First-principles data

Q: What does DFT (LDA) give for tetragonal WRh$_2$Al (P4/mmm, no. 123) (remark: doubtful: it includes the strain energy of another functional's geometry)?
A: The formation energy from the elements is -0.64 eV/atom.

Q: What does DFT-PBEsol give for SnHgCu<sub>2</sub>Te<sub>4</sub> (I-42m, no. 121) (shear strain of +0.75% between the [110] and [001] directions) (remark: without LO-TO splitting)?
A: The top zone-centre optical mode is 184 cm-1.

Task: estimate the DFT (r2SCAN) result for monoclinic ZrPtS$_2$Se$_2$ (C2/m, no. 12) (remark: doubtful: it includes the strain energy of another functional's geometry).
Answer: formation energy from the elements -0.95 eV/atom

Task: estimate the PET-MAD-S 1.6 (machine-learned potential) result for rhombohedral Ag$_3$TiF$_7$ (R3m, no. 160) ([11-20] axis strained uniaxially by -1%).
Answer: cell volume per atom 13.1 Å³/atom

Task: estimate the DFT (r2SCAN) result for orthorhombic ordered MgAl$_{2.5}$In$_{0.5}$ (C222, no. 21).
Answer: average bond length from Al to its 12 closest atoms 2.961 angstrom

Task: estimate the DFT (r2SCAN) result for Cd4Se3Te (R-3m).
Answer: cell volume per atom 24.2 Å³/atom

Task: estimate the PET-OMAD-S (machine-learned potential) result for tetragonal La$_2$Ru$_2$GeSi (P4mm, no. 99) (under 8 GPa pressure) (remark: without LO-TO splitting).
Answer: top zone-centre optical mode 370 cm-1

Q: What does vdW-DF3-opt1 give for β-PbO$_2$ (P4$_2$/mnm, no. 136) (-1.2% equibiaxial strain in (100))?
A: The min. optical phonon freq. at Γ (imag. as negative) is 83.50 cm-1.

Q: What does DFT-PBEsol give for rhombohedral CsNa$_2$BiBr$_6$ (R3, no. 146) (remark: without LO-TO splitting)?
A: The top zone-centre optical mode is 167 cm-1.

Q: What does WC give for BiSbIn2O6 (Pmn21) (+2% uniaxial strain along [001], other dimensions held)?
A: The calculated smallest direct gap is 1.933 eV.

Task: estimate the hybrid DFT (HSE06) result for tetragonal Zr$_3$Zn$_2$In (P4/mmm, no. 123).
Answer: cell volume per atom 19.6 Å³/atom

Task: estimate the r2SCAN+D3(BJ) result for orthorhombic Cu$_2$GeS$_2$Se (Imm2, no. 44) (remark: doubtful: it includes the strain energy of another functional's geometry).
Answer: formation energy from the elements -0.41 eV/atom

Task: estimate the PBEsol0 result for orthorhombic NH$_4$At (Imm2, no. 44) (-1% equibiaxial strain in (001)).
Answer: calculated smallest direct gap 4.461 eV

Q: What does HISS give for orthorhombic VRh (Cmmm, no. 65) ((100) biaxial strain, ε$_∥$ = +4.5%, ε$_⊥$ = 0) (remark: without LO-TO splitting)?
A: The top zone-centre optical mode is 342 cm-1.

Q: What does MACE-MPA-0 (machine-learned potential) give for monoclinic MgPb$_2$SnSe$_2$S$_2$ (P2/m, no. 10)?
A: The θ$_D$^el is 207.8 K.

Q: What does DFT (LDA) give for tetragonal Pt$_2$AgAu$_5$ (I4/mmm, no. 139)?
A: The calculated band-gap energy is 0.00 eV.